According to r2SCAN, Hf-site Tc in monoclinic HfO₂ (P2₁/c) (total spin moment of 3 μB in the 0 charge state and 2 μB in the -1 charge state) (remark: this method missed its lab check) has an acceptor level (0/-) above Ev of 3.33 eV and an acceptor level (0/-) below Ec of 1.25 eV.